First-principles data

| Crystal | Symmetry | Case | Method | Remark | Result |
|---|---|---|---|---|---|
| the gas-phase dissociation ZnCl2(thf)⁺ → ZnCl2⁺ + THF | - | thf: tetrahydrofuran | ωB97M-V//ωB97X-D3(BJ) | not checked against measurements | D(0 K) 2.72 eV |
| methyl-terminated amorphous SiO2 with residual OH (2.8 Si-CH3 and 1.4 OH per nm²), a model of SiOCH | - | reaction O-H* + Si3H8 → O-SiH(SiH3)2* + H2, 1.45 nm² cell | r2SCAN+rVV10 | one patch of a glass that a learned potential made; the slab may have a lower form | length of the new Si-O bond in the product 1.66 Å |
| Si(100)-(2×1):H with one H per dimer atom | - | reaction [C4H9O3P]H* + MoO2Cl2 → [C4H9O3P]MoO2Cl* + HCl at a full inhibitor layer of butylphosphonic acid (bound by BuPO3H2 + H* → PC4H10O3* + H2; 5.1 per nm²), 1.18 nm² cell | optB88-vdW//r2SCAN+rVV10 | not checked against measurements; from a constrained structure, not a true saddle; the products lie above the transition state | apparent activation energy relative to the separated reactants 0.90 eV |
| zinc-blende GeSi | F-43m | F on Ge's site, with the pure elements as reservoirs | r2SCAN with HSE06 band edges | not checked against measurements | formation energy with the Fermi level at midgap -0.22 eV; stable charge state q at midgap E_F 0.00 e |
| CH3CHCH3 on a C54 TiSi2(131) surface terminated by both Si and Ti atoms (indexed with a < b < c) | - | - | rev-vdW-DF2 | - | shortest adsorbate-to-substrate C–Ti bond distance 2.56 Å; shortest adsorbate-to-substrate C–Si bond distance 1.97 Å; C-C bond length of the adsorbed species 1.53 Å |
| individual Cu adatom on a bare (100)-oriented cubic TaN substrate with structural distortion | - | - | r2SCAN+rVV10 | this method missed its lab check on barriers; the slab's magnetism may be an artefact; a soft, vacancy-free slab, unlike the real crystal | surface migration energy by the hopping mechanism, easiest direction 0.049 eV; surface migration energy by the hopping mechanism, second easiest direction 0.294 eV |
| Ru(0001), with a full layer of H in fcc hollows | - | MoO2Cl2 adsorbed, 1.01 nm² cell, gas at 10 Pa | transition-state theory on rev-vdW-DF2//r2SCAN+rVV10 | not checked against measurements; another reaction may be faster | log₁₀ of the equilibrium fractional surface coverage of the undissociated molecule at 250 °C, reactions excluded -9.5 |
| gaseous W(C6H6)2 | - | from the crystal with space group Pa-3, 4 formula units per primitive cell, hypothetical packing copied from the Cr analogue | rev-vdW-DF2 | - | permanent dipole moment 0.00 D; lowest harmonic wavenumber 35 1/cm; W-C bond length (avg.) 2.279 Å |
| hydroxylated monoclinic HfO2(-111), with 2.3 terminal OH and 2.3 bridging OH per nm² | - | reaction O-H* + HfCp(NMe2)3 → O-Hf(C5H5)(NMe2)2* + HNMe2 (first ligand exchange), 1.31 nm² cell | r2SCAN+rVV10 | - | TS distance between the H and N atoms that become bonded 1.43 Å; TS distance between the Hf and O atoms that become bonded 2.87 Å; d(O–H) at the TS (bond cleaved) 1.12 Å; d(Hf–N) at the TS (bond cleaved) 2.23 Å; minimum possible magnitude of the imaginary frequency at the saddle point 331 1/cm |
| gas-phase ligand exchange Ir(hfac)(CO)2 + AlH3 → IrH(CO)2 + AlH2(hfac) | - | hfac: hexafluoroacetylacetonate | r2SCAN-D4//ωB97X-D3(BJ) | not checked against measurements | 298 K enthalpy of the transition structure for elementary step 1 of 2 on the singlet PES relative to infinitely separated reactants -27.7 kJ/mol |
| dissociation of gas-phase PO2Cl⁺ into PO2⁺ and Cl | - | - | ωB97M-V//ωB97X-D3(BJ) | not checked against measurements | D(0 K) 2.25 eV |
| gaseous Nb2I10 in the saturated vapor over solid Nb2I10 | - | molecular crystal, space group P-1, 1 formula unit per primitive cell | r2SCAN-D4//rev-vdW-DF2 | the same calculation in rev-vdW-DF2 missed its lab check on differences between like compounds; melting and decomposition are ignored; the crystal's vibrations may need more k-points | vapour-phase mole fraction at the temperature where the vapour pressure reaches 1 Torr 7.9e-07 |
| H interstitial near the amorphous HfO2/amorphous InGa3Zn2O8 interface | - | 4.9 Å into the amorphous InGa3Zn2O8 from interface 1, bonded to 1 O at charge +1, bonded to 1 Ga + 1 Zn at charge -1 | HSE06 | one site in one model; a charge may be bound only by the small cell | net spin magnetic moment in charge state 0 1 μ_B; nearest-neighbour distance of the H atom (H–Zn), q = 0 1.721 Å; IAO charge of the H atom, charge state 0 -0.10 e; peak single-atom spin from Hirshfeld population analysis, on H, in the 0 charge state 0.28 μ_B |
| 4H-SiC | - | tungsten at the silicon position (W(Si)), on the 2a site with 4 C neighbours at a mean 1.88 Å | DD-RSH-CAM | - | d_min(W–C), q = -1 2.04 Å; tungsten displacement from the lattice site in the -1 charge state 0.10 Å |
| SiO2 film on Si3N4 | - | Si atom (bonded to 3 O at 1.65 to 1.67 Å and 1 Si at 2.63 Å; 1.4 Å from the defect's centre; 1.8 Å into the amorphous SiO2 from the interface) at an O vacancy (charge 0; 2.7 Å into the amorphous SiO2 from the interface) in a stack | r2SCAN ΔSCF on HSE06 geometries | atoms' shifts narrowly missed their lab check; one small model of the interface; the frozen core made Si's shifts 12% too large in test molecules; includes this model's interface dipole | ΔE_B(Si 2p) referenced to the average line position inside the a-Si3N4 layer without the defect 1.14 eV |
| gas-phase reaction ReCp(CO)2(OH2) → ReCp(CO)(OH2) + CO | - | - | PBE0-D3(BJ) | not checked against measurements | bond dissociation enthalpy at 298 K 280.4 kJ/mol; entropy of reaction at 298 K and 1 bar 166 J/(mol K) |